DFT results

BaZnO₂ (101̄0)/InGaSb₂ (100) [zincblende (110)] heterojunction by r²SCAN+rVV10 with HSE06 band edges → ΔEv (BaZnO₂ relative to InGaSb₂) -2.39 eV, ΔEc (BaZnO₂ relative to InGaSb₂) 1.48 eV